First-principles data

crystal	symmetry	system	theory	remark	result
ZrTaN3	Pnma	(100) surface, 5.7 Å film	r2SCAN meta-GGA	-	E_vac − E_VBM 5.74 eV
InGa3P3As	Cm	-	PBE0	-	computed largest E_g near the Fermi energy 2.506 eV; computed energy of the lowest unoccupied state relative to the highest occupied state 2.506 eV
Pd3Cu	Pm-3m	-	HISS	-	computed band gap 0.00 eV
Zn3Al4Ga	R-3m	-	DFT (PBEsol)	doubtful: the cell and its end members may not have kept one structure	energy relative to the composition-weighted average of Zn3Ga5 and Zn3Al5 in their R-3m forms -3.611 meV atom⁻¹
VPd3	P63/mmc	Pd-site Ag (Ag_Pd), site fraction 1/18	r2SCAN+D3(BJ)-ATM	-	electronic DOS in a window of about ±0.4 eV centered on the Fermi energy 0.751 states/eV per atom; spin polarization near the Fermi level 55.02 %; total magnetic moment per cell 8.861 Bohr magnetons; maximum atom-resolved spin moment 1.566 Bohr magnetons
Zn2Ga3Al6	R-3m	neutral Zn vacancy (V_Zn), 44-atom supercell	vdW-DF2	-	electronic DOS in a window of about ±0.4 eV centered on the Fermi energy 0.357 states/eV per atom
Cu2GeSeTe2	Imm2	(100) surface, 4.2 Å film	r2SCAN meta-GGA	-	γ_surf 0.30 J m⁻²
EuHg	Pm-3m	(110) surface, 13.4 Å film	HSE06 hybrid DFT	doubtful	electronic DOS in a window of about ±0.2 eV centered on the Fermi energy 0.615 states/eV per atom